DFT results

| Crystal | Space group | System | Theory | Remark | Result |
|---|---|---|---|---|---|
| C1 Pb1 Y3 | Pm-3m, #221 | Pb-site Bi, 1 of 8 replaced | GGA-PBEsol | - | average DOS within approximately ±0.4 eV of the Fermi level 0.450 states/eV per atom |
| Al1 Li1 P2 S6 | - | P-site Pb in a sheet, 1 of 8 replaced | PBEsol+D3(BJ) | doubtful: it includes the strain energy of another functional's geometry | substitution energy E<sub>sub</sub> 3.40 eV |
| MgYAu2 | P63/mmc | (10-10) surface, 12.0 Å film | HSE | doubtful: it includes the strain energy of another functional's geometry | surface energy 1.41 J m-2 |
| Cd2 P4 Si1 Sn1(100) slab | I-4, #82 | film thickness 5.8 Å | HSE | - | ionization energy 5.04 eV |
| Al2 Ga3 N1 P4 | - | (010)-oriented slab, ≈8-Å-thick layer with the outermost P substituted by Sb, indices in the ordered crystal's lattice basis | HSEsol | - | computed minimum direct band gap 1.644 eV |
| P4 Pd1 Sr3 | Immm, #71 | Sr-site Ca (8-fold site), 1 of 12 replaced | optB88-vdW | - | average DOS within approximately ±0.4 eV of the Fermi level 0.299 states/eV per atom |
| C1 Mn3 Sn1 | Cmcm, #63 | - | GGA-PBEsol | - | mean atomic volume 12.3 Å^3/atom |
| Hf1 Se8 Ta2 Ti1 | - | 2D sheet | r²SCAN | - | cell length a 3.582 Å; b-axis length 12.45 Å; out-of-plane distance between the outermost atoms 3.239 Å |
| Cr3 Si4(110) slab | I4/mmm, #139 | film thickness 6.4 Å | r²SCAN | - | average nearest-neighbor distance ⟨d<sub>NN</sub>⟩ 2.405 Å; slab thickness d between the centres of the outermost atoms 4.531 Å; minimum interatomic distance 2.333 Å |
| Ba3 F8 Ra1 | Pm-3m, #221 | - | HSE | - | θ<sub>D</sub> from the mean sound velocity 262.1 K |
| Al5 Cu1 Ni4 | P4/mmm, #123 | - | MACE-MPA-0 (machine-learned potential) | - | incompressibility 162 GPa |
| Al1 Bi1 O3 | Pcca, #54 | - | r2SCAN+D4 | - | computed minimum direct band gap 2.876 eV |
| Al3 Ni1 Sc3 Si2 | - | (10-10)-oriented slab, thickness ≈ 11 Å, indices referred to the ordered cell | r²SCAN | - | E<sub>vac</sub> − E<sub>F</sub> 3.41 eV |
| Ag1 Au1 Sr1 | Pnma, #62 | Sr-site La, 1 of 8 replaced | r²SCAN | - | substitution energy E<sub>sub</sub> -0.05 eV |
| B4 Ni1 Zr1(110) slab | Cmmm, #65 | film thickness 11.2 Å | HSE | - | computed band gap 0.00 eV |
| BaRuSbO6 | P312 | neutral H interstitial, 27-atom cell, from the pure elements | BLYP | doubtful: it includes the strain energy of another functional's geometry | defect formation energy -0.53 eV |
| Sb1 Sc1 Te1(010) slab | Pnma, #62 | film thickness 6.1 Å | GGA-PBEsol | - | surface energy 0.86 J m-2 |
| Ca9 In4 | I4/m, #87 | - | GGA-PBEsol | - | ΔH<sub>f</sub> -0.36 eV per atom |
| La1 Pd1 Sb2(100) slab | P4/nmm, #129 | film thickness 4.5 Å | HSEsol | doubtful | E<sub>vac</sub> − E<sub>F</sub> 4.17 eV |
| As4 Ca1 Ni6 | P-6m2, #187 | Ni-site Cu (11-fold site), 1 of 18 replaced | AM05 | doubtful: it includes the strain energy of another functional's geometry | substitution energy E<sub>sub</sub> 0.67 eV |
| Co4NiPd3 | P-6m2 | - | GGA-PBEsol | - | average DOS within approximately ±0.4 eV of the Fermi level 1.106 states/eV per atom; spin polarization near E<sub>F</sub> -71.08 %; highest spin moment of any atom 1.836 Bohr magnetons; orbital magnetic moment of the most magnetic element 0.080 Bohr magnetons; mixing energy relative to CoNi and CoPd in the P-6m2 structure 13.66 meV per atom |
| Tl2Po | P3 | Sb substituting for Po (site 1 of 3), 16.7% Sb | rVV10 | - | computed HOMO-LUMO gap 0.000 eV |
| Hf1 Nb1 Pd1 | - | (100)-oriented slab, ≈8-Å-thick layer with the outermost Pd substituted by Ni, indices in the ordered crystal's lattice basis | r²SCAN | - | average DOS within approximately ±0.2 eV of the Fermi level 0.942 states/eV per atom |
| Al2 Co3 Mo3 | R32, #155 | Al-site Si, 1 of 8 replaced | MACE-MPA-0 (machine-learned potential) | - | substitution energy E<sub>sub</sub> -0.03 eV |